DFT results

Formula & System & Functional & Remark & IR intensity per cell with the field normal to the surface [km/mol] \\
\hline
(101)-oriented alpha-cristobalite SiO2 with 4.9 Q3 Si-OH surface sites per nm² & band of the Hf-N stretch of N bonded to two C and Hf (mixed with the skeletal bend at N bonded to two C and Hf; the lower in wavenumber of 2 such; one mode per cell) at the reacting site before the step O-Hf(C5H5)(NMe2)2* → O-HfH(C5H5)(NMe2)* + MeN=CH2 (earlier: HfCp(NMe2)3 binds at O-H and loses NMe2 as HNMe2), supercell cross-section 1.6 nm² & r2SCAN+rVV10 & not checked against measurements & 0.3 \\